We ran GGA-PBEsol on hexagonal Br3Ce (P63/m, no. 176) and found that its highest spin magnetic moment among all atomic sites is 0.984 μB.

We ran HSE on trigonal C2CrN2Nb3 (P3m1, no. 156) (ferromagnetic configuration) and found that its highest spin magnetic moment among all atomic sites is 2.701 μB.

We ran HSEsol on MnBO3 (R-3c) (on the lattice of YbBO3) and found that its highest spin magnetic moment among all atomic sites is 4.265 μB.

When C6H15Cl3CuN2O (Pna21) (at 1 GPa) is calculated with DFT-LDA (remark: doubtful: the run may have ended in a false, metastable or unconverged electronic or spin state), the highest spin magnetic moment among all atomic sites is 0.000 μB.

We ran TPSS on trigonal Ba2CoO2S2Zn (P3m1, no. 156) and found that its highest spin magnetic moment among all atomic sites is 2.218 μB.

We ran GGA-PBEsol on orthorhombic NiO3Sc (Pnma, no. 62) and found that its highest spin magnetic moment among all atomic sites is 0.696 μB.

We ran DFT-LDA on trigonal F6IrNaRb (P312, no. 149) and found that its highest spin magnetic moment among all atomic sites is 0.656 μB.

When rhombohedral F6MoSb (R-3, no. 148) (same cell size and shape as MoBiF6) is calculated with GGA-PBEsol, the highest spin magnetic moment among all atomic sites is 2.456 μB and the median of the energy distribution of optical transitions is 7.058 eV.